Simulation summary

hexagonal niobium disilicide (space group P6₂22), silicon atoms randomly occupying niobium lattice sites, 12.2 per 100 lattice sites, or 37% of the Nb sites by GGA-PBEsol (remark: the lattice partly rebuilt itself on relaxing) => typical Nb–Nb NN distance 3.24 Å, typical nearest-neighbor distance from Nb to Si 2.59 Å, typical Si–Si NN distance 2.45 Å